First-principles data

Q: What does r2SCAN+U+rVV10 give for rhombohedral rubidium nickel manganese chloride Rb2NiMnCl6 (#166)?
A: The dNN(Ni–Cl) is 2.41 angstrom, the dNN(Mn–Cl) is 2.49 angstrom and the dNN(Rb–Cl) is 3.49 angstrom.

Q: What does r2SCAN give for La2Rh4AsP3 (P-4m2)?
A: The worst-axis resistivity scaling figure of merit ρ0 × λ is 50.6 ×10⁻¹⁶ Ω m².

Task: estimate the r2SCAN result for rhombohedral Ta-Mn-Fe compound Ta2MnFe3 (#166).
Answer: average Bader charge of Ta 0.85 e, average Bader charge of Mn -0.25 e and average Bader charge of Fe -0.48 e

Q: What does r2SCAN give for rhombohedral calcium neodymium bismuth oxide Ca2NdBiO6 (#146)?
A: The hole effective mass in the ab plane is 7.3 m₀ and the c-axis hole effective mass is 6.5 m₀.